Calculated properties

triclinic Cl3INV (P-1) / HSE06+D3 / computed smallest direct gap: 2.462 eV
rhombohedral Ca2Ni9Sr (R-3m) / SevenNet-l3i5 (machine-learned potential) / volume: 15 Å³/atom
Al5Co2NiRu2, (11-20)-cut slab, approximately 8 Å thick, indexed in the ordered unit cell, with Cu on the outermost Al sites / HISS (remark: doubtful) / work function: 4.4 eV
monoclinic Hf3S4Se4Zr (P2/m) / r2SCAN0 / computed widest gap near the Fermi level: 2.099 eV / computed gap between filled and empty levels: 2.099 eV
trigonal NTaW (P31m) / MS-PBEl / density of states within about 0.4 eV of the Fermi level: 0.464 states/eV per atom
triclinic C4GePbSi14 (P1) / DFT (r2SCAN) / density: 3.581 g/cm³ / mean distance to the nearest neighbour: 2.108 Å / lattice constant a: 6.225 Å / lattice constant b: 7.220 Å / lattice constant c: 8.158 Å / mean distance from Ge to its 4 nearest neighbours: 2.165 Å
CaTlSbCl6 (P312), neutral Sb interstitial, 27-atom cell / DFT (LDA) / net spin moment of the cell: 1 μB / largest spin moment on one atom: 0.294 μB
rhombohedral Cd2HgSe3 (R3), zinc-on-cadmium substitution (site 2 of 2), 1 out of 8 / hybrid DFT (HSE06) / substitution energy: -0.1 eV